tetragonal PtNiCaGe₂ (space group I4̄m2, tetragonal) by DFT-r2SCAN -> compression modulus 101 GPa
monoclinic Pt₂Ca₂Si (space group C2/c, monoclinic) by DFT-r2SCAN -> average Ca Bader charge 1.39 e, average Pt Bader charge -1.57 e, average Si Bader charge 0.36 e